DFT results

MgSO4·H2O in C2/c, 300 K
functional: DFT (r2SCAN)
frequency at 50% cumulative lattice thermal conductivity for 100 nm grains: 91 cm^-1
frequency at 90% cumulative lattice thermal conductivity for 100 nm grains: 232 cm^-1

tungsten(VI) oxide (WO3) in P4/nmm, conduction-band electrons
functional: HSE06 with spin–orbit coupling
thermoelectric power at 600 K and a carrier density of 1e+18 cm⁻³: -568 μV K⁻¹
thermoelectric power at 600 K and a carrier density of 1e+19 cm⁻³: -370 μV K⁻¹
thermoelectric power at 600 K and a carrier density of 1e+20 cm⁻³: -175 μV K⁻¹
thermoelectric power at 600 K and a carrier density of 1e+21 cm⁻³: -30 μV K⁻¹

IrCa3O6 in P21/c
functional: DFT (r2SCAN)
Ca root mean square displacement (1D RMSD) at 0 K: 0.049 Å
Ir root mean square displacement (1D RMSD) at 0 K: 0.026 Å
O root mean square displacement (1D RMSD) at 0 K: 0.059 Å

Cs2TlFeF6 in Fm-3m
functional: r²SCAN+U and HSE06
frequency ω of the strongest infrared-active mode: 422 cm^-1
integrated molar absorption coefficient of the strongest IR band: 2253 km/mol
total IR intensity: 2992 km/mol
highest LO frequency of the IR-active modes: 510 cm^-1

SnInTe3 in C2/m
functional: r²SCAN+rVV10
mean In on-site force constant: 74 N/m
mean Sn on-site force constant: 75 N/m
mean Te on-site force constant: 66 N/m

GdNa2Cl5 in Pnma
functional: DFT (r2SCAN)
net magnetization: 0.88 Bohr magnetons per atom

TaP in I41md, electrons
functional: r²SCAN with spin–orbit coupling
remark: The undoped crystal's own electrons and holes change the coefficient by 10 μV/K or more up to 10²⁰ per cm³ at 300 K, up to 10²⁰ at 600 K and up to 10²¹ at 900 K, and the second set's often at heavier doping and lower temperature too. Those values hang on the overlap, and on giving electrons and holes the same relaxation time. r2SCAN can close a real gap. HSE06 gives these bands no gap
thermoelectric power at 900 K and a carrier density of 1e+18 cm⁻³: -22 μV K⁻¹
thermoelectric power at 900 K and a carrier density of 1e+19 cm⁻³: -25 μV K⁻¹
thermoelectric power at 900 K and a carrier density of 1e+20 cm⁻³: -47 μV K⁻¹
thermoelectric power at 900 K and a carrier density of 1e+21 cm⁻³: -111 μV K⁻¹

InFeZn3O6 in R3m
functional: r²SCAN+U
remark: without LO-TO splitting
maximum zone-center phonon frequency (no LO-TO splitting): 636 cm^-1

Y4Te3Se4 in C2/m, conduction-band electrons
functional: HSE06 with spin–orbit coupling
thermoelectric power at 300 K and a carrier density of 1e+18 cm⁻³: -568 μV K⁻¹
thermoelectric power at 300 K and a carrier density of 1e+19 cm⁻³: -375 μV K⁻¹
thermoelectric power at 300 K and a carrier density of 1e+20 cm⁻³: -210 μV K⁻¹
thermoelectric power at 300 K and a carrier density of 1e+21 cm⁻³: -76 μV K⁻¹

IrGaSrO6 in P312
functional: DFT (r2SCAN)
remark: has imaginary modes; may be too low, without LO-TO splitting
ω_max: 742 cm^-1

Ag2SrGeS4 in I222
functional: DFT (r2SCAN)
remark: signs depend on the cell's orientation
r52^ion: -2.85 pm/V
r41^ion: -1.83 pm/V
r63^ion: -1.33 pm/V

VMg5O6 in C2/m, 300 K
functional: r²SCAN+U
size of cubic forces relative to harmonic forces in per cent for classical thermal motion: 13
percentage contribution of four-phonon processes to the scattering of heat-carrying phonons: 6

ZnCaAsF in P4/nmm
functional: DFT (r2SCAN)
ω_max: 415 cm^-1
maximum ωLO(Γ): 415 cm^-1
DOS-weighted average phonon frequency ωav: 182 cm^-1
Debye temperature ΘD based on the mean phonon frequency ⟨ω⟩: 348 K
largest phonon band gap: 0 cm^-1
phonon zero-point energy EZP: 33.8 meV atom⁻¹

La4SrON4 in I4/m
functional: DFT (r2SCAN)
average volume per atom: 18.5 Å3/atom

BiTa7O19 in P-6c2, Bi 4f7/2 core level
functional: hybrid DFT (HSE06)
core-electron binding energy (CEBE) measured from the VB top: 155.51 eV

Nb3S5 in P1
functional: r²SCAN with spin–orbit coupling
remark: The undoped crystal's own electrons and holes change the coefficient by 10 μV/K or more up to 10²⁰ per cm³ at 300 K, up to 10²⁰ at 600 K and up to 10²¹ at 900 K, and the second set's often at heavier doping and lower temperature too. Those values hang on the overlap, and on giving electrons and holes the same relaxation time. r2SCAN can close a real gap. HSE06 gives these bands no gap
thermoelectric power of the undoped crystal along its least conducting principal axis at 300 K: 44 μV K⁻¹
thermoelectric power of the undoped crystal along its least conducting principal axis at 600 K: 41 μV K⁻¹
thermoelectric power of the undoped crystal along its least conducting principal axis at 900 K: 36 μV K⁻¹

HfCr2Sr3O9 in C2
functional: r²SCAN+U and HSE06
remark: signs depend on the cell's orientation
d34: -1.6 pC/N
d36: 2.3 pC/N

Cr2TiS4 in C2/m
functional: DFT (r2SCAN)
Cr root mean square displacement (1D RMSD) at 0 K: 0.042 Å
Ti root mean square displacement (1D RMSD) at 0 K: 0.044 Å
S root mean square displacement (1D RMSD) at 0 K: 0.048 Å

Bi2Ca2Ba in P-3m1, holes in the valence band
functional: r²SCAN with spin–orbit coupling
remark: The undoped crystal's own electrons and holes change the coefficient by 10 μV/K or more up to 10¹⁸ per cm³ at 900 K, and the second set's often at heavier doping and lower temperature too. Those values hang on the gap, and on giving electrons and holes the same relaxation time. r2SCAN usually makes a gap too narrow. HSE06 gives these bands a gap of 1.18 eV
thermoelectric power at 900 K and a carrier density of 1e+18 cm⁻³: 433 μV K⁻¹
thermoelectric power at 900 K and a carrier density of 1e+19 cm⁻³: 522 μV K⁻¹
thermoelectric power at 900 K and a carrier density of 1e+20 cm⁻³: 332 μV K⁻¹
thermoelectric power at 900 K and a carrier density of 1e+21 cm⁻³: 161 μV K⁻¹

Ca2V2O7 in C2/m, electrons
functional: HSE06 with spin–orbit coupling
thermoelectric power at 300 K and a carrier density of 1e+18 cm⁻³: -674 μV K⁻¹
thermoelectric power at 300 K and a carrier density of 1e+19 cm⁻³: -476 μV K⁻¹
thermoelectric power at 300 K and a carrier density of 1e+20 cm⁻³: -279 μV K⁻¹
thermoelectric power at 300 K and a carrier density of 1e+21 cm⁻³: -105 μV K⁻¹

C10H18O4Pb in P-1, holes in the valence band
functional: r²SCAN with spin–orbit coupling
thermoelectric power at 900 K and a carrier density of 1e+18 cm⁻³: 732 μV K⁻¹
thermoelectric power at 900 K and a carrier density of 1e+19 cm⁻³: 534 μV K⁻¹
thermoelectric power at 900 K and a carrier density of 1e+20 cm⁻³: 335 μV K⁻¹
thermoelectric power at 900 K and a carrier density of 1e+21 cm⁻³: 128 μV K⁻¹

Ga3Cs in I-4m2, conduction-band electrons
functional: HSE06 with spin–orbit coupling
maximum PF/τ at 300 K: 10 ×10¹⁰ W/(m K² s)
maximum PF/τ at 600 K: 26 ×10¹⁰ W/(m K² s)
maximum PF/τ at 900 K: 49 ×10¹⁰ W/(m K² s)

ordered Sr0.75Ca0.25S in Cmmm, conduction-band electrons
functional: HSE06 with spin–orbit coupling
maximum PF/τ at 300 K: 10 ×10¹⁰ W/(m K² s)
maximum PF/τ at 600 K: 29 ×10¹⁰ W/(m K² s)
maximum PF/τ at 900 K: 53 ×10¹⁰ W/(m K² s)

AgYSe2 in P-421m, conduction-band electrons
functional: HSE06 with spin–orbit coupling
maximum power factor per unit relaxation time (PF/τ) for Seebeck magnitudes ≥ 100 μV/K at 300 K: 2.5 ×10¹⁰ W/(m K² s)
maximum power factor per unit relaxation time (PF/τ) for Seebeck magnitudes ≥ 100 μV/K at 600 K: 29 ×10¹⁰ W/(m K² s)